At the ωB97M-V//ωB97X-D3(BJ) (ωB97X-V for some structures) level, the gas-phase reaction MoOF4 + cyclo[OSiH2OSiH2OSiH2OSiH2] → MoO(OSiH2OSiH2OSiH2OSiH2F)F3 (second reactant: a molecular model of a siloxane ring of four Si; surface modeled: silica) (remark: not checked against measurements) shows an activation enthalpy at 298 K (from separated reactants, singlet path) of 14.1 kJ/mol. At the PBE0-D3(BJ)//ωB97X-D3(BJ) level, the gas-phase reaction RuO4 + SiH3OH → RuO3(OSiH3)(OH) (second reactant: a molecular model of a lone silanol, in its smallest model; surface modeled: silica) (remark: not checked against measurements) shows an activation enthalpy at 298 K (from separated reactants, singlet path) of 110.4 kJ/mol. According to ωB97M(2)//PBE0-D3(BJ), the gas-phase reaction In(iBu)3 → InH(iBu)2 + Me2C=CH2 (remark: not checked against measurements) has an activation enthalpy at 298 K (one step) of 125.2 kJ/mol. According to ωB97M-V//ωB97X-D3(BJ), the reaction of SnCl4 with HI to form SnCl3I and HCl in the gas phase (remark: this method missed its lab check on activation energies) has an activation enthalpy at 298 K (from separated reactants, singlet path) of 79.4 kJ/mol. According to RPBE//PBE0-D3(BJ), the gas-phase reaction Al(CH2CHCH2)Cl2 → Al(CH2CHCH)Cl + HCl (remark: the same calculation in ωB97M-V missed its lab check on main-group barriers; the saddle lies below the separated products) has an activation enthalpy at 298 K (one step) of 206.4 kJ/mol. At the ωB97M-V//ωB97X-D3(BJ) (ωB97X-V for some structures) level, the bimolecular gas-phase exchange WOF4 + Si2H6 → WH(O)F3 + SiH3SiH2F (remark: not checked against measurements) shows an activation enthalpy at 298 K (from separated reactants, singlet path) of 76.3 kJ/mol. At the CCSD(T)//PBE0-D3(BJ) level, the gas-phase reaction Ru(EtCp)Me(CO)2 + SiH4 → Ru(EtCp)H(CO)2 + SiH3Me (remark: not checked against measurements; oxidative addition wasn't searched) shows an activation enthalpy at 298 K (one step, from separated reactants) of 226.1 kJ/mol. At the PBE0-D3(BJ)//ωB97X-D3(BJ) level, the gas-phase metathesis of PtCl2(CO)2 with SiH3N(CH3)2 to form Pt(N(CH3)2)Cl(CO)2 and SiH3Cl (remark: not checked against measurements) shows an activation enthalpy at 298 K (from separated reactants, singlet path) of 43.5 kJ/mol. According to ωB97M-V//PBE0-D3(BJ), the gas-phase reaction Sc(NEtMe)3 + NH3 → Sc(NH2)(NEtMe)2 + HNEtMe (remark: not checked against measurements; the saddle lies below the separated products; the reactants first form a complex; the barrier from the reactants' complex may be much higher) has an activation enthalpy at 298 K (one step, from separated reactants) of -58.5 kJ/mol, a Gibbs energy of activation at 298 K and 1 bar (one step, from separated reactants) of -13 kJ/mol, a Gibbs energy of activation at 500 K and 1 bar (one step, from separated reactants) of 19 kJ/mol and a Gibbs energy of activation at 700 K and 1 bar (one step, from separated reactants) of 50 kJ/mol. According to r2SCAN-D4//ωB97X-D3(BJ), the bimolecular gas-phase exchange MoOCl4 + Al(C2H5)3 → MoO(C2H5)Cl3 + Al(C2H5)2Cl (remark: not checked against measurements) has an activation enthalpy at 298 K (from separated reactants, singlet path) of -31.9 kJ/mol. At the PBE0-D3(BJ) level, the gas-phase reaction Ta(NtBu)(NEt2)3 + NH3 → Ta(NtBu)(NH2)(NEt2)2 + HNEt2 (remark: not checked against measurements; the barrier from the reactants' complex may be much higher) shows an activation enthalpy at 298 K (one step, from separated reactants) of 27.8 kJ/mol and an activation entropy at 298 K and 1 bar (one step, from separated reactants) of -179 J/(mol K). According to r2SCAN-D4//PBE0-D3(BJ), the gas-phase reaction Al(NEtMe)3 + NH3 → Al(NH2)(NEtMe)2 + HNEtMe (remark: not checked against measurements; the saddle lies below the separated products; the reactants first form a complex; the barrier from the reactants' complex may be much higher) has an activation enthalpy at 298 K (one step, from separated reactants) of -46.5 kJ/mol. At the PW6B95-D3(BJ)//ωB97X-D3(BJ) level, the bimolecular gas-phase exchange ReF6 + Si2H6 → ReHF5 + SiH3SiH2F (remark: not checked against measurements; strong spin-orbit coupling is left out) shows an activation enthalpy at 298 K (from separated reactants, doublet path) of 65.0 kJ/mol. According to r2SCAN-D4//ωB97X-D3(BJ), the gas-phase reaction Mo(cyclo[CH2CHCHCHCHCHCH])(CO)2 + Si(OH)2(OSiH3)2 → MoH(cyclo[CH2CHCHCHCHCHCH])(OSi(OH)(OSiH3)2)(CO)2 (second reactant: a molecular model of a geminal silanol; surface modeled: silica) (remark: not checked against measurements) has an activation enthalpy at 298 K (from separated reactants, singlet path) of -28.1 kJ/mol. According to r2SCAN-D4//ωB97X-D3(BJ), the bimolecular gas-phase abstraction step SiH3 + SiCl4 → SiH3Cl + SiCl3 (remark: the same calculation in ωB97M-V missed its lab check on activation energies) has an activation enthalpy at 298 K (from separated reactants, doublet path) of 49.7 kJ/mol. At the PBE0-D3(BJ)//ωB97X-D3(BJ) level, MoF6 + SiCl2 → Mo(SiCl2F)F5 (insertion, gas phase) (remark: the same calculation in ωB97M-V missed its lab check on activation energies) shows an activation enthalpy at 298 K (from separated reactants, singlet path) of 30.3 kJ/mol.